Computed values

Q: What does r²SCAN give for trigonal SbTeI (P3m1, #156)?
A: The crystal density is 5.44 g/cm3, the energy relative to competing phases is -29 meV per atom and the cohesive energy per atom is 2.29 eV/atom.
In experiments on SbTeI (orthorhombic), the density is 5.96 g/cm³ (X-ray density).

Task: estimate the r²SCAN result for triclinic Bi4Co3MnO12 (P1, #1).
Answer: crystal density 8.13 g/cm3, energy relative to competing phases 87 meV per atom, cohesive energy per atom 4.37 eV/atom and DOS at the Fermi level 0.12 per eV per atom

Task: estimate the rev-vdW-DF2 result for tetragonal MgClF (P4/nmm, #129).
Answer: crystal density 2.85 g/cm3 and energy relative to competing phases 170 meV per atom

Task: estimate the r²SCAN result for MgHf4S5 (P63/mmc).
Answer: crystal density 8.72 g/cm3, energy relative to competing phases 62 meV per atom, cohesive energy per atom 5.82 eV/atom and DOS at the Fermi level 0.05 per eV per atom

Q: What does PBE+U give for cubic MnPoF6 (Fm-3m, #225)?
A: The crystal density is 3.93 g/cm3.

Task: estimate the r²SCAN result for orthorhombic NiVF4 (Cmmm, #65).
Answer: crystal density 4.41 g/cm3, energy relative to competing phases 95 meV per atom and cohesive energy per atom 4.80 eV/atom

Task: estimate the GGA-PBE result for tetragonal Cd2BP5 (I-4, #82).
Answer: crystal density 4.25 g/cm3, energy relative to competing phases 166 meV per atom and cohesive energy per atom 3.20 eV/atom

Q: What does r²SCAN give for orthorhombic Na2CoO3 (Fddd, #70)?
A: The crystal density is 4.29 g/cm3, the energy relative to competing phases is 14 meV per atom and the cohesive energy per atom is 4.02 eV/atom.

Task: estimate the r²SCAN result for Eu(HF2)F (P4/nmm).
Answer: crystal density 5.05 g/cm3 and cohesive energy per atom 4.56 eV/atom

Q: What does r2SCAN+U+rVV10 give for grattarolaite (Fe3O3(PO4)) (R3m, #160)?
A: The crystal density is 4.07 g/cm3 and the energy relative to competing phases is 17 meV per atom.
In experiments on it, the density is 4.06 g/cm³ (single crystal, 298 K, X-ray diffraction).

Task: estimate the r²SCAN result for half-Heusler YNiBi (F-43m, #216).
Answer: crystal density 8.83 g/cm3, energy relative to competing phases -3 meV per atom and cohesive energy per atom 4.44 eV/atom

Q: What does r²SCAN give for alpha-CsReO4 (I41/amd)?
A: The crystal density is 4.93 g/cm3, the energy relative to competing phases is 10 meV per atom and the cohesive energy per atom is 5.26 eV/atom.
In experiments on CsReO4 (orthorhombic H0_4, Pnma), the density is 4.99 g/cm³.